Computed values

compound & symmetry & functional & surface energy σ [J/m2] \\
\hline
Cu$_{2}$ZnSiTeSe$_{3}$(001) & Cm, #8 & r2SCAN+rVV10 & 0.5 \\
Ag$_{2}$SiTe$_{2}$Se(010) & Imm2, #44 & r2SCAN+rVV10 & 0.3 \\
ScAuSi(10$\bar{1}$2) & P$\bar{6}$m2, #187 & r2SCAN & 1.4 \\
B20 manganese silicide(111) & P2$_{1}$3, #198 & r2SCAN & 2.1 \\